DFT results

formula & system & theory & Hirshfeld charge on the Co atom [e] & Hirshfeld charge on the vinyltrimethylsilane ligand [e] & least positive Hirshfeld charge on one carbonyl ligand [e] & most positive Hirshfeld charge on one carbonyl ligand [e] & Hirshfeld charge on the nitrosyl ligand [e] & Hirshfeld spin population on the Co atom \\
\hline
gaseous Co(vtms)(CO)2(NO)⁻ & doublet, anion of: dicarbonyl(nitrosyl)(vinyltrimethylsilane)cobalt & ωB97X-D3(BJ) & -0.03 & -0.33 & -0.16 & -0.14 & -0.35 & -0.71 \\